Computed values

PtZr3S6Se2 [R-3m], -1.6% uniaxial strain along [0001]; GFN1-xTB (tight binding); energy difference ΔE with respect to the unstrained lattice 0.611 meV atom⁻¹; uniaxial stress (tension positive) -0.522 GPa
TiMoSe2Te2 [P3m1], +2.4% biaxial strain parallel to (0001), zero out-of-plane strain; rev-vdW-DF2; energy difference ΔE with respect to the unstrained lattice 10.60 meV atom⁻¹; average of the two in-plane principal stresses (tension taken as positive) 3.150 GPa
ordered Hg0.2Zn0.8S0.4Te0.6 [R3m], +1% biaxial strain parallel to (0001), zero out-of-plane strain; DFT-PBEsol; energy difference ΔE with respect to the unstrained lattice 1.638 meV atom⁻¹; average of the two in-plane principal stresses (tension taken as positive) 1.150 GPa
CoRu5Sn6 [C2/m], biaxial ε_∥ = +2.4%, (001) plane; CHGNet 0.3.0 (machine-learned potential); energy difference ΔE with respect to the unstrained lattice 7.077 meV atom⁻¹; average of the two in-plane principal stresses (tension taken as positive) 2.376 GPa
M'-yttrium orthotantalate, under +1.2% shear between [100] and [010]; MACE-MPA-0+D3(BJ) (machine-learned potential); energy difference ΔE with respect to the unstrained lattice 0.355 meV atom⁻¹; shear stress 0.765 GPa
Ga4NP3 [P3m1], +1% uniaxial strain along [1-100]; MACE-MPA-0 (machine-learned potential); energy difference ΔE with respect to the unstrained lattice 0.545 meV atom⁻¹; uniaxial stress (tension positive) 0.925 GPa
CoPtNi [P3m1], +3% biaxial strain parallel to (11-20), zero out-of-plane strain; PET-OMat-S (machine-learned potential); energy difference ΔE with respect to the unstrained lattice 31.48 meV atom⁻¹; average of the two in-plane principal stresses (tension taken as positive) 12.24 GPa
V3Ta5 [P4/mmm], +1% biaxial strain in the (001) plane; DFT-PBEsol (remark: doubtful); energy difference ΔE with respect to the unstrained lattice 2.748 meV atom⁻¹
tungsten(IV) sulfide, ultrathin sheet, biaxial in-plane strain ε = -0.5%; DFT-PBEsol; energy difference ΔE with respect to the unstrained lattice 0.971 meV atom⁻¹; average in-plane stress (tensile positive) -0.952 N/m
InGaO3 II, under +2.25% shear between [1-100] and [0001]; SevenNet-l3i5 (machine-learned potential); energy difference ΔE with respect to the unstrained lattice 1.645 meV atom⁻¹; shear stress 1.954 GPa
α-plumbous oxide [P4/nmm], +1% uniaxial strain parallel to [110]; rVV10; energy difference ΔE with respect to the unstrained lattice 0.669 meV atom⁻¹; uniaxial stress (tension positive) 1.031 GPa
B8 baria, biaxial ε_∥ = -2%, (10-10) plane; DFT (LDA); energy difference ΔE with respect to the unstrained lattice 7.271 meV atom⁻¹; average of the two in-plane principal stresses (tension taken as positive) -3.031 GPa
MnFeGe [Pmmn], biaxial ε_∥ = +2.4%, (001) plane; DFT (LDA); energy difference ΔE with respect to the unstrained lattice 12.92 meV atom⁻¹; average of the two in-plane principal stresses (tension taken as positive) 6.822 GPa
Fe3Si [Fm-3m], -1.5% uniaxial strain along [111]; SevenNet-0 (machine-learned potential); energy difference ΔE with respect to the unstrained lattice 2.151 meV atom⁻¹; uniaxial stress (tension positive) -4.278 GPa
RuRhCo6 [Pmm2], biaxial ε_∥ = -2%, (001) plane; PET-OMat-S (machine-learned potential); energy difference ΔE with respect to the unstrained lattice 11.31 meV atom⁻¹; average of the two in-plane principal stresses (tension taken as positive) -7.943 GPa
FePd2Se2 [Ibam], -1.6% uniaxial strain parallel to [010]; PET-OMat-S (machine-learned potential); energy difference ΔE with respect to the unstrained lattice 1.465 meV atom⁻¹; uniaxial stress (tension positive) -1.820 GPa
tetragonal BaCu2S2, +1.5% uniaxial strain parallel to [110]; vdW-DF-cx; energy difference ΔE with respect to the unstrained lattice 1.071 meV atom⁻¹; uniaxial stress (tension positive) 1.100 GPa
MgCdHg2Se4 [I-42m], +2% biaxial strain in the (110) plane; DFT-PBEsol; energy difference ΔE with respect to the unstrained lattice 5.029 meV atom⁻¹; average of the two in-plane principal stresses (tension taken as positive) 1.480 GPa
Sb4MnSe8 [R-3m], +2.4% biaxial strain in the (0001) plane; SevenNet-l3i5 (machine-learned potential); energy difference ΔE with respect to the unstrained lattice 5.882 meV atom⁻¹; average of the two in-plane principal stresses (tension taken as positive) 1.429 GPa
hcp elemental ruthenium [P63/mmc], biaxial ε_∥ = -1.6%, (0001) plane; SCAN (remark: doubtful); energy difference ΔE with respect to the unstrained lattice 16.30 meV atom⁻¹
La6PAs5 [C2/m], under +3% shear between [001] and [010]; PET-MAD-S 1.6 (machine-learned potential); energy difference ΔE with respect to the unstrained lattice 3.779 meV atom⁻¹; shear stress 1.375 GPa
C16H4Cl4N4 [P-1], +1% biaxial strain in the (001) plane, other dimensions held; r2SCAN+D3(BJ); energy difference ΔE with respect to the unstrained lattice 0.279 meV atom⁻¹; average of the two in-plane principal stresses (tension taken as positive) 0.348 GPa
ordered Na0.8Li0.2I [R-3m], biaxial ε_∥ = -1%, (11-20) plane; SevenNet-l3i5 (machine-learned potential); energy difference ΔE with respect to the unstrained lattice 0.594 meV atom⁻¹; average of the two in-plane principal stresses (tension taken as positive) -0.289 GPa
chalcopyrite silver thioaluminate, biaxial ε_∥ = +1%, (100) plane; DFT-PBEsol; energy difference ΔE with respect to the unstrained lattice 0.773 meV atom⁻¹; average of the two in-plane principal stresses (tension taken as positive) 0.659 GPa